Computed values

1. BiSbIn$_2$O$_6$ (Pmn2$_1$): PBEsol total (electronic + ionic) dielectric constant 52.3
2. Mg$_2$CuGaSe$_4$ (I$\bar{4}$2m): HSE06 calculated direct band gap 2.223 eV
3. CdSb$_2$ (I4$_1$22), ε$_{biax}$ = -1.5% in the (110) plane: LDA volume 29.5 A^3/atom
4. Hf$_3$VC$_2$N$_2$ (P4mm): r2SCAN+SOC D(E) averaged from about 0.2 eV below to about 0.2 eV above E$_F$ 0.326 states/eV per atom, largest atomic spin magnetic moment 1.840 μ_B, maximum absolute site-resolved orbital moment m$_{orb}$ 0.033 μ_B